First-principles data

r²SCAN gives ScAg3Zn2 (P63/mmc, #194) a volume of 17.2 Å³/atom.
r²SCAN gives VAlAsO (P4/nmm, #129) a largest spin moment within a sphere of 0.83 μB.
r²SCAN gives ordered Hf0.5Zr0.5Ir2Zn (P4/mmm, #123) a mean Bader basin volume (Hf) of 11.3 Å³, a mean Bader basin volume (Zr) of 11.4 Å³, a mean Bader basin volume (Ir) of 20.0 Å³ and a mean Bader basin volume (Zn) of 10.8 Å³.
r²SCAN gives La5Pd2Au2 (Cmce, #64) an electrons per atom (filled shells, Au 5d) of 9.5 and a band centre from the Fermi level (filled shells, Au 5d) of -5.07 eV.
r²SCAN predicts that Rb2TlInO4 (P2/m, #10) has a formation energy of -1.42 eV/atom.
r²SCAN gives Mg2Ir2Al (P4/mbm) (remark: metallic, and in good metals electrons carry most of the heat) a bulk over shear modulus of 2.14, a longitudinal sound speed of 4.81 km/s, a transverse sound speed of 2.58 km/s, a mean sound speed of 2.88 km/s, a Debye temperature of 335 K and a minimum lattice thermal conductivity of 0.85 W/(m K).
r2SCAN+rVV10 predicts that SrLaAuTeSe2 (Cmcm, #63) has an electron effective mass of 0.82 m_e.
r2SCAN shifted to the HSE06 gap+SOC gives CaScNpO6 (P-31c, #163) a refractive index at 589 nm (across c) of 2.21 and a refractive index at 589 nm (along c) of 2.01.
r²SCAN predicts that YNi4In8 (I4/mmm) has a field gradient Vzz (Y) of 3.46 ×10²¹ V/m², a field gradient's asymmetry (Y) of 0.00, a field gradient Vzz (Ni) of -2.10 ×10²¹ V/m², a field gradient's asymmetry (Ni) of 0.02, a quadrupole coupling size (Ni) of 8.23 MHz and a highest NQR line (Ni) of 4.12 MHz.
r2SCAN+U gives Ca2FeNpO6 (P-1) a magnetisation of 0.45 T.
r2SCAN shifted to the HSE06 gap predicts that alpha-zinc borate phosphate has a refractive index at 589 nm (along b) of 1.71, a refractive index at 589 nm (nearly perpendicular to the ab plane) of 1.72 and a refractive index at 589 nm (at 6° from a) of 1.73.
r2SCAN+rVV10 gives rock-salt cesium iodide an elastic constant (C11) of 29.6 GPa, an elastic constant (C12) of 2.0 GPa and an elastic constant (C44) of 1.7 GPa.
r²SCAN predicts that YRu2 (Fd-3m, #227) has a states at the Fermi level of 0.86 per eV per atom.
r²SCAN gives BaPd3S4 (Pm-3n) a states at the Fermi level of 0.13 per eV per atom.
r²SCAN predicts that LaMg3 (P63/mmc) has a states at the Fermi level per eV per atom of its element (La 5d) of 2.20 and a states at the Fermi level per eV per atom of its element (La 4f) of 0.086.
r²SCAN predicts that YTiTaO6 (P-31c) has an electron density of states mass of 8.9 m_e, an effective density of conduction states at 300 K of 6.7e+20 per cm³, a distance to the next conduction band of 0.00 eV, a hole mass of 2.7 m_e, a hole density of states mass of 8.0 m_e and an effective density of valence states at 300 K of 5.7e+20 per cm³.
r²SCAN gives Ca3Pd4P4 (Immm, #71) an absorption of a small sphere in water (400 to 700 nm) of 20 μm²/μm³ and an absorption of a small sphere in water (700 to 1350 nm) of 12 μm²/μm³.
HSE predicts that Zn2Pt2O7 (Fd-3m, #227) has a sizes of the largest moments within atomic spheres (O) of 0.36 μB and a sizes of the largest moments within atomic spheres (Pt) of 0.28 μB.
r²SCAN gives Sr2RuGa3 (P63/mmc, #194) a formation energy of -0.41 eV/atom.
r²SCAN predicts that BiGaCrO6 (P42nm) has a distance to the next valence band of its spin of 0.00 eV.
r²SCAN gives Au2InSb (P-6m2, #187) a shear modulus of 23.8 GPa, a Young's modulus of 65.5 GPa, a Poisson ratio of 0.38, a density of 11.4 g/cm³, a hydrostatic bulk modulus of 89.6 GPa and a universal anisotropy index of 1.0.
r2SCAN+rVV10 predicts that FrCeS2 (P63/mmc) has a calculated least direct gap of 0.71 eV and a calculated band gap with spin-orbit coupling of 0.66 eV.
r²SCAN predicts that MgHfIn (P63/mmc, #194) has a unscreened plasma energy of free electrons of 3.44 eV, a least unscreened plasma energy over polarisations of 2.18 eV, a lowest plasmon of 13.10 eV, a sunlight absorbed by an opaque piece of 45 %, a daylight through a 10 nm film of 19 % and a width of hyperbolic range of 0.00 eV.
r2SCAN+rVV10 gives MgSn3Cl8 (C222) a distance to the next valence band of 1.24 eV.
r2SCAN+U predicts that Mn3Fe2O8 (C2/m, #12) has an electron density of states mass of 2.4 m_e, an effective density of conduction states at 300 K of 9.4e+19 per cm³, a distance to the next conduction band of its spin of 0.14 eV, a distance to the conduction bottom of the other spin of 0.53 eV, a hole mass of 3.1 m_e and a hole density of states mass of 4.1 m_e.
r2SCAN+rVV10 gives PbFCl-type lead fluoroiodide a bulk over shear modulus of 1.87, a longitudinal sound speed of 2.51 km/s, a transverse sound speed of 1.40 km/s, a mean sound speed of 1.56 km/s, a Debye temperature of 156 K and a minimum lattice thermal conductivity of 0.33 W/(m K).
r²SCAN predicts that SrNiIrGe2 (I-4m2, #119) has a sizes of spin moments (with spin-orbit coupling, Ni) of 0.36 μB.
r2SCAN+U predicts that Mn2HfSnO6 (R3, #146) has a magnetic moment of 0.00 μB/atom.
r²SCAN gives Mg3PdIn2 (Cmmm, #65) a formation energy of -0.32 eV/atom.
r2SCAN+rVV10 shifted to the HSE06 gap gives K2CeCuCl8 (P-1, #2) a refractive index at 589 nm (at 21° from a) of 1.79, a refractive index at 589 nm (at 38° from b) of 1.92 and a refractive index at 589 nm (nearly perpendicular to the ab plane) of 2.01.
r2SCAN+rVV10 gives KNa2GdI6 (C2, #5) a magnetisation of 0.19 T.
r²SCAN gives Y5PdAg4 (P4/mmm, #123) a nearest neighbours (Y–Pd) of 3.05 Å and a nearest neighbours (Y–Ag) of 3.13 Å.